DFT results

Within GGA-PBEsol, tetragonal Pb$_2$TiSnO$_6$ in #123 is found to have a CBM effective mass of 0.29 mₑ.
Within r²SCAN, the (11-20) rhombohedral FeIr$_2$Pd surface in #160 (8.1-Å-thick slab) is found to have a surface energy per unit area of 2.3 J/m^2.
Substitutional Au on the Pd site (Au$_{\mathrm{Pd}}$) in tetragonal MgPtPd$_2$ in #123 (1 in every 16 substituted) was studied in HLE17, where its average DOS within approximately ±0.4 eV of the Fermi level equals 0.627 states/eV per atom.
The (110) surface of Pt5Pd in P4/mmm (5.9 Å film) was studied in GGA-PBEsol, where its surface energy per unit area equals 2.2 J/m^2.
Neutral In on the Ir site (In$_{\mathrm{Ir}}$) in tetragonal Ti$_2$Ir$_2$In in #127 (40-atom cell, μ$_i$ = μ$_i$(pure element)) was studied in GGA-PBEsol, where its formation energy equals 1.4 eV.
ZrCuGe in Pnma was studied in HSE (remark: doubtful: it includes the strain energy of another functional's geometry), where its ΔE$_f$ equals -0.7 eV per atom.
Substitutional Pb on the As site (Pb$_{\mathrm{As}}$) (site 4 of 6) in monoclinic BaAs$_2$ in #7 (1 in every 24 substituted) was studied in r²SCAN+rVV10, where its substitutional energy equals 1.0 eV.
Within HSE, a neutral Hg monovacancy (V$_{\mathrm{Hg}}$) in cubic Hg$_3$ZnS$_4$ in #215 (32 atoms per supercell) is found to have a calculated largest gap near E$_F$ of 1.182 eV and a calculated energy separation between the highest filled and lowest empty states of 0.000 eV.
Within r²SCAN, Cu1 Ge2 Pd1 Sr1(100) surface in I-4m2, No. 119 (4.3 Å film) is found to have a mean nearest-neighbour (NN) spacing of 2.546 Å, a film thickness (nucleus to nucleus) of 2.874 Å and a shortest nearest-neighbor distance of 2.453 Å.
tetragonal Ta$_5$Ti$_6$NbAl$_{12}$ in #139 was studied in BEEF-vdW, where its average DOS within approximately ±0.4 eV of the Fermi level equals 0.684 states/eV per atom.
Within PBEsol+DMFT, hexagonal Hf$_3$Co$_2$Ga$_4$ in #174 is found to have a long-time d-shell moment in the paramagnet (maximum over sites) of 0.144 Bohr magnetons and a highest instantaneous on-site magnetic moment of the d electrons of 1.445 Bohr magnetons.
Within GGA-PBEsol, the (001) orthorhombic GdRu$_2$B$_2$ surface in #70 (4.9-Å-thick slab) is found to have a WF of 3.4 eV.
The (010) surface of NbFeGe in Pnma (3.8 Å film) was studied in HSE12s, where its calculated bandgap energy equals 0.0 eV.
the (101) tetragonal Zr$_2$N surface in #141 (8.1-Å-thick slab) was studied in GGA-PBEsol, where its average DOS within approximately ±0.2 eV of the Fermi level equals 0.975 states/eV per atom.
Within MS-PBEl, a nanosheet of rhombohedral ZrTe$_2$ in #166 (4L) (remark: doubtful) is found to have a WF of 4.9 eV.
Within r²SCAN+D3(BJ), substitutional As on the S site (As$_{\mathrm{S}}$) in triclinic SiSSe in #2 (1 in every 12 substituted) is found to have a lattice parameter along the a axis of 6.169 Å, a b-axis length of 6.738 Å, a c lattice constant of 7.645 Å, an average distance from the dopant site to its 2 nearest neighbors of 2.352 Å and a change in average atomic volume of 0.449 %.
Pt substituting for Co (site 1 of 8) in Rh5Co8Ni3 in P3m1 (4.17% Pt) was studied in AM05, where its average DOS within approximately ±0.4 eV of the Fermi level equals 1.217 states/eV per atom, its spin polarization around the Fermi energy equals -25.85 %, its net μ$_{spin}$ per cell equals 49.38 Bohr magnetons and its largest atomic spin magnetic moment equals 1.769 Bohr magnetons.
Substitutional H on the O site (H$_{\mathrm{O}}$) (site 3 of 4) in lanarkite-type Pb$_2$MoO$_5$ (1 in every 20 substituted) was studied in GGA-PBEsol, where its net μ$_{spin}$ per cell equals 1 Bohr magnetons.
Within HSE, the (001) monoclinic MgSnSi$_2$O$_6$ surface in #15 (5.1-Å-thick slab) is found to have an ionization potential (IP) of 7.5 eV.
Within GGA-PBEsol, substitutional Li on the Zn site (Li$_{\mathrm{Zn}}$) in hexagonal Mg$_5$ZnGa$_2$ in #194 (1 in every 6 substituted) is found to have an average DOS within approximately ±0.4 eV of the Fermi level of 0.290 states/eV per atom.
Within HSE, a neutral Te monovacancy (V$_{\mathrm{Te}}$) (site 1 of 2) in rhombohedral Y$_8$BTe$_4$S$_3$ in #166 (32 atoms per supercell) is found to have an average DOS within approximately ±0.4 eV of the Fermi level of 0.327 states/eV per atom.
Within r²SCAN, substitutional N on the S site (N$_{\mathrm{S}}$) (next to 1 Co and 3 Ni) in tetragonal FeCoNi$_4$S$_8$ in #119 (1 in every 16 substituted) is found to have a substitutional energy of 2.5 eV.
Br substituting for F in ScF3 in Pm-3m (1 in 24) was studied in M06-SX, where its calculated largest gap near E$_F$ equals 6.649 eV and its calculated energy separation between the highest filled and lowest empty states equals 6.649 eV.
Rb substituting for K in K2AuBr4 in P4/mmm (1 in 8) was studied in PET-OMat-S (machine-learned potential), where its substitutional energy equals 0.0 eV.
A neutral Pt vacancy (site 3 of 4) in Mg2RuPt9 in P4/mmm (24-atom cell, from the pure elements) was studied in PET-OMAD-S (machine-learned potential), where its formation energy equals 1.7 eV.
Zn substituting for Ta in θ-TaN in P-6m2 (1 in 18) was studied in r²SCAN, where its lattice parameter along the a axis equals 2.941 Å, its c lattice constant equals 2.870 Å, its average distance from the dopant site to its 6 nearest neighbors equals 2.310 Å and its change in average atomic volume equals -0.158 %.
cubic Fe$_3$Ir in #225 was studied in GGA-PBEsol, where its calculated bandgap energy equals 0.0 eV.
Within HSE, substitutional Mo on the Ti site (Mo$_{\mathrm{Ti}}$) in tetragonal TiNb$_2$Cu in #99 (1 in every 8 substituted) is found to have a substitutional energy of 0.3 eV.
Within r²SCAN, substitutional P on the S site (P$_{\mathrm{S}}$) (next to 4 Zn) in rhombohedral HgZn$_2$S$_2$Se in #160 (1 in every 8 substituted) (remark: doubtful: the moment doesn't fit the electron count, so bands are partly filled on this k-mesh) is found to have a net μ$_{spin}$ per cell of 0.555 Bohr magnetons and a largest atomic spin magnetic moment of 0.088 Bohr magnetons.
A (0001)-oriented slab of Mg$_6$Ir$_2$Rh (thickness ≈ 8 Å, indices referred to the ordered cell) was studied in HISS (remark: doubtful), where its WF equals 3.2 eV.
Neutral Y on the Hf site (Y$_{\mathrm{Hf}}$) in tetragonal YHfGe in #129 (24 atoms per supercell) was studied in r²SCAN+SOC, where its average DOS within approximately ±0.4 eV of the Fermi level equals 0.695 states/eV per atom.
Within rMS-RPBEl, orthorhombic Zr$_3$Sc$_3$Sn$_2$ in #69 is found to have an atomic volume of 23 Å³/atom.